otherwise H-covered Si(001)-2×1 at ε∥ = +3.0%, reaction Cl* + H* → HCl(g) (recombinative desorption; both atoms leave one Si atom) with both atoms from the first of two neighbouring top atoms that aren't dimerised (SiH-Cl and SiH-H), slab model with a 2.51 nm² lateral cell by transition-state theory on r²SCAN+rVV10 (remark: this method missed its lab check on barriers) => log10 of the rate constant of crossing the barrier in s⁻¹ (400 °C) -6.2, log10 of the rate constant of crossing the barrier in s⁻¹ (600 °C) -1.6, log10 of the rate constant of crossing the barrier in s⁻¹ (800 °C) 1.3, log10 of the rate constant of crossing the barrier in s⁻¹ (1000 °C) 3.3
Si(001)-2x1:H, reaction SnCl4(g) + H* → SnCl3* + HCl(g) (exchange with a surface group; the two bonds swap partners) at a surface Ge atom next to Si, slab model with a 2.36 nm² lateral cell by transition-state theory on ωB97M-V//r²SCAN+rVV10 with a CCSD(T) cluster correction (remark: not checked against measurements; a lower path may exist) => log10 of the rate constant of crossing the barrier in s⁻¹ (from the adsorbed state, 800 °C) 5.9, log10 of the rate constant of crossing the barrier in s⁻¹ (from the adsorbed state, 1000 °C) 7.1
α-cristobalite SiO2(101) with 4.9 single silanols per nm², reaction Al-O-H* + Hf(NMe2)4 → Al-O-Hf(NMe2)3* + HNMe2 (next cycle's ligand exchange; following O-H* + AlMe3 → O-AlMe2* + CH4 and then O-AlMe2* + H2O → O-AlMe(OH)* + CH4 and then O-AlMe(OH)* + H2O → O-Al(OH)2* + CH4; the grafted Al is bonded to one O and one OH of the surface), 1.63 nm² cell by transition-state theory on RPBE//r²SCAN+rVV10 (remark: r2SCAN+rVV10 missed its lab check on barriers; a barrierless path may exist; a higher saddle may lie on the way; a lower path may exist; other bonds change too; the products lie above the transition state) => log10 of the rate constant of crossing the barrier in s⁻¹ (from the adsorbed state, 100 °C) 7.4, log10 of the rate constant of crossing the barrier in s⁻¹ (from the adsorbed state, 200 °C) 8.6, log10 of the rate constant of crossing the barrier in s⁻¹ (from the adsorbed state, 300 °C) 9.4, log10 of the rate constant of crossing the barrier in s⁻¹ (from the adsorbed state, 400 °C) 9.9
clean Si(001)-(2×1), reaction BH3(g) → BH2* + H* (dissociative adsorption; BH2 goes to the As atom and H to the Si atom) at the two atoms of one dimer (bare Si and bare As), slab model with a 2.36 nm² lateral cell by transition-state theory on RPBE//r²SCAN+rVV10 (remark: r2SCAN+rVV10 missed its lab check on barriers; a barrierless path may exist; a higher saddle may lie on the way; the adsorbed state is at another site; the saddle may be that of another motion) => log10 of the rate constant of crossing the barrier in s⁻¹ (from the adsorbed state, 400 °C) 4.6, log10 of the rate constant of crossing the barrier in s⁻¹ (from the adsorbed state, 600 °C) 6.5, log10 of the rate constant of crossing the barrier in s⁻¹ (from the adsorbed state, 800 °C) 7.8, log10 of the rate constant of crossing the barrier in s⁻¹ (from the adsorbed state, 1000 °C) 8.6
amorphous InGaZnO$_{4}$ with 6.9 OH/nm², reaction O-H* + O-SiH(NMe2)2* → (O)2SiH(NMe2)* + HNMe2 (later ligand exchange; following O-H* + SiH(NMe2)3 → O-SiH(NMe2)2* + HNMe2; the grafted Si is bonded to one O of the surface), slab model with a 1.16 nm² lateral cell by transition-state theory on r²SCAN+rVV10 (remark: this method missed its lab check on barriers; may be largely strain; one patch of a glass that a learned potential made) => log10 of the rate constant of crossing the barrier in s⁻¹ (100 °C) -4.6, log10 of the rate constant of crossing the barrier in s⁻¹ (200 °C) -0.9, log10 of the rate constant of crossing the barrier in s⁻¹ (300 °C) 1.6, log10 of the rate constant of crossing the barrier in s⁻¹ (400 °C) 3.3